DFT results

Compound, Space group, Case, Method, Remark, Result
MoW2Si6, No. 69, "neutral vacancy on the W sublattice, supercell size: 27 atoms", DFT-PBE, -, density of states within about 0.4 eV of the Fermi energy 0.168 states/eV per atom
Co2Zr, No. 227, "substitutional Mo impurity at the Co site, x_Mo = 6.25%", DFT (LDA), -, density of states within about 0.4 eV of the Fermi energy 1.225 states/eV per atom
SnGe3, No. 156, -, DFT-PBE, -, density of states within about 0.4 eV of the Fermi energy 0.094 states/eV per atom
MoVN2, No. 156, "substitutional Fe impurity at the vanadium site (site 1 of 2), x_Fe = 25%", DFT-PBE, -, density of states within about 0.4 eV of the Fermi energy 0.456 states/eV per atom; spin polarisation near the Fermi level 3.92 %; total spin moment per cell 2.617 μ_B; largest atomic spin magnetic moment 2.747 μ_B
covellite CuS, -, "neutral vacancy on the Cu sublattice (3-fold site), supercell size: 36 atoms", PBE+D4, -, density of states within about 0.4 eV of the Fermi energy 0.392 states/eV per atom
LaB6, No. 221, "substitutional C impurity at the B site, substituted fraction x = 1/24", WC, -, density of states within about 0.4 eV of the Fermi energy 0.136 states/eV per atom
Mo3VN4, No. 164, "substitutional F impurity at the N site (next to 6 Mo), doped with 25% fluorine and biaxially strained by -1% in the (0001) plane", WC, -, density of states within about 0.4 eV of the Fermi energy 0.497 states/eV per atom
Al2NiCu, No. 123, -, DFT-r2SCAN, -, density of states within about 0.4 eV of the Fermi energy 0.237 states/eV per atom
In6Ag4Rb, No. 187, "substitutional Hg impurity at the Ag site (9-fold site), x_Hg = 8.33%", r2SCAN+D3(BJ), -, density of states within about 0.4 eV of the Fermi energy 0.328 states/eV per atom
GeSb2Se4, No. 166, "neutral vacancy on the Ge sublattice, supercell size: 28 atoms", SCAN, -, density of states within about 0.4 eV of the Fermi energy 0.371 states/eV per atom
W2Ta2Se7Te, No. 156, "substitutional S impurity at the Se site (site 5 of 7), substituted fraction x = 1/21", PBE+D3(BJ), -, density of states within about 0.4 eV of the Fermi energy 0.372 states/eV per atom
CuOsZr2, No. 123, "neutral Zr-on-Cu antisite, supercell size: 32 atoms", DFT-PBE, -, density of states within about 0.4 eV of the Fermi energy 0.829 states/eV per atom
Ti4Zr4N5, No. 115, "substitutional vanadium impurity at the Ti site (site 1 of 2), substituted fraction x = 1/8", DFT-r2SCAN, -, density of states within about 0.4 eV of the Fermi energy 0.511 states/eV per atom; spin polarisation near the Fermi level -0.57 %; total spin moment per cell 1.019 μ_B; largest atomic spin magnetic moment 1.943 μ_B
AlCu2Co, No. 99, -, DFT-PBEsol, -, density of states within about 0.4 eV of the Fermi energy 0.557 states/eV per atom; spin polarisation near the Fermi level -2.38 %; largest atomic spin magnetic moment 0.232 μ_B
AuLaBaSi3, No. 38, "substitutional Bi impurity at the Si site (site 1 of 6), substituted fraction x = 1/12", DFT (LDA), -, density of states within about 0.4 eV of the Fermi energy 0.507 states/eV per atom
Pd2CaGe2, No. 139, "substitutional Pb impurity at the Ge site, substituted fraction x = 1/10", optB88-vdW, -, density of states within about 0.4 eV of the Fermi energy 0.464 states/eV per atom
Hf5CN4, No. 166, -, DFT (LDA), -, density of states within about 0.4 eV of the Fermi energy 0.257 states/eV per atom
GeSSe, No. 156, "substitutional P impurity at the S site (site 1 of 2), x_P = 5.56%", PBE+D3(BJ), -, density of states within about 0.4 eV of the Fermi energy 0.244 states/eV per atom
Si2CGe, No. 25, -, DFT-r2SCAN, -, density of states within about 0.4 eV of the Fermi energy 0.090 states/eV per atom
Co3NiFe4, Im-3m, "neutral Fe-on-Ni antisite, 32-atom cell", DFT-PBE, -, density of states within about 0.4 eV of the Fermi energy 0.818 states/eV per atom; spin polarisation near the Fermi level -59.81 %; total spin moment per cell 69.87 μ_B; largest atomic spin magnetic moment 2.790 μ_B
Ti3HfN4, No. 12, -, DFT-r2SCAN, -, density of states within about 0.4 eV of the Fermi energy 0.392 states/eV per atom
NbTaZr2N4, No. 25, "substitutional Pb impurity at the Nb site, substituted fraction x = 1/4", DFT-PBEsol, -, density of states within about 0.4 eV of the Fermi energy 0.341 states/eV per atom
zeta′-SnAu5, -, "neutral Sn-on-Au antisite (next to 9 Au and 3 Sn), supercell size: 24 atoms", DFT-r2SCAN, doubtful, density of states within about 0.4 eV of the Fermi energy 0.280 states/eV per atom
TaPtSe4, C2/c, -, PBE+D3(BJ), -, density of states within about 0.4 eV of the Fermi energy 0.501 states/eV per atom
Zr3HfN4, No. 65, -, DFT-PBEsol, -, density of states within about 0.4 eV of the Fermi energy 0.316 states/eV per atom
NbHfCN, No. 160, "neutral C-on-N antisite, supercell size: 28 atoms", DFT-PBEsol, -, density of states within about 0.4 eV of the Fermi energy 0.303 states/eV per atom
GaAl2As3, Immm, "Si substituting for Al, 25% Si", DFT-PBE, -, density of states within about 0.4 eV of the Fermi energy 0.401 states/eV per atom
famatinite (Cu3SbS4), -, "substitutional Zn impurity at the Cu site (site 2 of 2), x_Zn = 16.7%", DFT-r2SCAN, -, density of states within about 0.4 eV of the Fermi energy 0.307 states/eV per atom
Rh2Ir, No. 164, "substitutional Ag impurity at the Ir site, 11.1% silver-substituted, -1.6% equibiaxial strain in (0001) ∥ cubic {111}", DFT-PBE, -, density of states within about 0.4 eV of the Fermi energy 1.284 states/eV per atom
MnPd4Zn, P21/m, -, DFT-r2SCAN, not the ground state, density of states within about 0.4 eV of the Fermi energy 0.332 states/eV per atom; spin polarisation near the Fermi level -5.75 %; largest atomic spin magnetic moment 4.155 μ_B
L12 Ir3Ta, No. 221, -, revTPSS, -, density of states within about 0.4 eV of the Fermi energy 0.393 states/eV per atom
RhK2F6, No. 164, "neutral vacancy on the K sublattice, supercell size: 27 atoms", DFT-r2SCAN, -, density of states within about 0.4 eV of the Fermi energy 0.378 states/eV per atom; spin polarisation near the Fermi level -83.33 %; total spin moment per cell 4 μ_B; largest atomic spin magnetic moment 0.721 μ_B